First-principles data

Compound, Space group, Case, Theory, Remark, Result
Y5PdAl4, P4/mmm, "(001) surface, ending in half a plane of Pd over Y", r2SCAN, -, tensile surface stress averaged over directions -0.6 N/m
orthorhombic La₃CuO₂S₃, Pnma, "N substituting for S, growth environment most conducive to this defect, lattice site 4c (0.09, 0.25, 0.43)", r2SCAN with HSE06 band edges, -, formation energy with Fermi level in mid gap 2.32 eV
berthierite (FeSb₂S₄), -, "(103)-oriented surface, outermost layer S, subsurface Fe₂SbS", r2SCAN, -, filled surface states above valence top 0.22 eV; empty surface states below conduction bottom 0.25 eV; tensile surface stress averaged over directions 0.1 N/m
hexagonal Na₂OsO₄(213̄0), P6̄2m, "outermost layer O, subsurface Na (out of NaOs), O, O (out of NaO₂), NaOs and O and, on the other side, outermost layer O, subsurface NaO (out of NaO₂), O, Na, Os (out of NaOs) and O", r2SCAN, -, mean surface energy 0.52 J/m²; mean tensile surface stress averaged over directions 0.3 N/m
MnSb2O4, P42/mbc, "(210) surface, ending in half a plane of Mn over SbO2, from the bulk band edges", HSE06, -, electron affinity 2.5 eV
orthorhombic KNaTe, Pnma, -, r2SCAN+rVV10 with HSE06 band edges, -, p type limit above valence band -0.26 eV; n type limit below conduction band -0.29 eV
monoclinic Ga₂Si₂O₇, P2₁/c, Ga antisite on the Si site, r2SCAN with HSE06 band edges, further charges may be stable, transition level above valence band (+2/0) 0.35 eV; transition level below conduction band (+2/0) 5.48 eV; transition level above valence band (0/-1) 1.61 eV; transition level below conduction band (0/-1) 4.22 eV
orthorhombic BaVOF₄(110), Fdd2, "outermost layer OF, subsurface F", r2SCAN+U, -, surface energy 0.3 J/m²
CdTe₀.₂₅Se₀.₇₅, P6₃mc, random substitutional alloy, HSE06, -, calculated band gap with spin-orbit coupling 1.28 eV; calculated gap bowing 0.73 eV; bowing with spin-orbit coupling 0.84 eV
Pb2O3, P21/c, "(001) surface, ending in Pb (out of PbO) over O, O (out of PbO), Pb, O, O, Pb, PbO, O, O, PbO and Pb, from the bulk band edges", HSE06, -, electron affinity 3.9 eV
orthorhombic Sr₃SnAs₄, Pnma, "Sr vacancy, 8d (0.05, 0.55, 0.31), at the defect's most favourable chemical potentials", r2SCAN+rVV10 with HSE06 band edges, further charges may be stable, formation energy with Fermi level in mid gap 0.95 eV
orthorhombic KVO₃(100), Pbcm, "outermost layer O, subsurface O, V and O", r2SCAN, -, outer atoms move out from slab middle (O) -0.46 Å